Computed values

A neutral Ti vacancy (next to 10 Pd and 2 Ti) in Ti$_3$Pd$_5$ [Ibam] (32-atom simulation cell) was studied in DFT-r2SCAN, where its average outward relaxation of the first-neighbor shell around the defect equals -0.005 Å and its maximum displacement of a host atom from its unrelaxed position equals 0.212 Å. Within DFT-PBEsol, a neutral Ba vacancy in Ba$_2$Pd$_6$GeAs [R-3m] (30-atom simulation cell) is found to have an average outward relaxation of the first-neighbor shell around the defect of -0.047 Å and a maximum displacement of a host atom from its unrelaxed position of 0.473 Å. A neutral Ni-on-Si antisite (next to 2 Co, 5 Ni and 6 Si) in CoNi3Si4 [R3] (32-atom cell) was studied in DFT-r2SCAN, where its average outward relaxation of the first-neighbor shell around the defect equals 0.001 Å and its maximum displacement of a host atom from its unrelaxed position equals 0.184 Å. Within DFT-r2SCAN, a neutral W vacancy in ditungsten nitride [P6$_3$/mmc] (24-atom simulation cell) is found to have an average outward relaxation of the first-neighbor shell around the defect of 0.064 Å and a maximum displacement of a host atom from its unrelaxed position of 0.149 Å. Within DFT-HSE06, a neutral Se vacancy (next to 4 Zn) in ordered Hg$_{0.25}$Zn$_{0.75}$S$_{0.75}$Se$_{0.25}$ [R3m] (48-atom simulation cell) is found to have an average outward relaxation of the first-neighbor shell around the defect of -0.301 Å and a maximum displacement of a host atom from its unrelaxed position of 0.583 Å. Neutral Pt on the Au site in PtAu [P4/nmm] (36-atom simulation cell) was studied in DFT-r2SCAN, where its average outward relaxation of the first-neighbor shell around the defect equals -0.015 Å and its maximum displacement of a host atom from its unrelaxed position equals 0.029 Å. Within DFT-r2SCAN, a neutral Se vacancy in KAuSe$_2$ [P4/mbm] (32-atom simulation cell) is found to have an average outward relaxation of the first-neighbor shell around the defect of -0.022 Å and a maximum displacement of a host atom from its unrelaxed position of 0.134 Å. Within DFT-HSE06, a neutral Te-on-Ta antisite in K3TaSeTe3 [R3m] (32-atom cell) is found to have an average outward relaxation of the first-neighbor shell around the defect of 0.205 Å and a maximum displacement of a host atom from its unrelaxed position of 0.246 Å.